{"formula": "wurtzite AlN", "sg": "P63mc", "case": "Zr on Al's site next to interstitial N, charge -1, spin 1/2, about C1 symmetry, nucleus: Al with 5 N at 1.93 to 2.01 Å, 3.76 Å from the atom with the most spin", "xc": "PBEsol on HSE06 geometries", "remark": "this charge is never the stable one; the isotropic part lacks core polarization", "a_iso(²⁷Al) [MHz]": 15.0, "²⁷Al anisotropic hyperfine constant b (A∥ = a + 2b) [MHz]": 4.51}
{"formula": "alpha-aluminium oxide", "sg": "R-3c", "case": "Cl_O-Y_Al, charge +2, spin 1/2, about C1 symmetry, nucleus: Al with 6 O at 1.84 to 1.98 Å, 1.87 Å from the atom with the most spin", "xc": "PBEsol on HSE06 geometries", "remark": "the isotropic part lacks core polarization", "a_iso(²⁷Al) [MHz]": -12.5, "²⁷Al anisotropic hyperfine constant b (A∥ = a + 2b) [MHz]": 0.55}